DFT results

Formula & Symmetry & Case & Theory & Remark & Result \\
\hline
VMo4 & Fmmm & (010)-oriented surface, 6.7 Å film & vdW-DF-cx & doubtful: it includes the strain energy of another functional's geometry & surface energy γ 3.5 J m-2 \\
In2Ga2PAs3 & Cm & (010)-oriented surface, 6.2 Å film & PBEsol & - & surface energy γ 0.6 J m-2 \\
Sc2Nb2AuAg & Cm & (010)-oriented surface, 9.1 Å film & PET-OMat-S (machine-learned potential) & - & surface energy γ 1.5 J m-2 \\
Ti3TaAl8 & Cm & - & PBEsol & - & unit cell dimension a 7.795 angstrom; b lattice parameter 7.946 angstrom; lattice parameter c 6.361 angstrom \\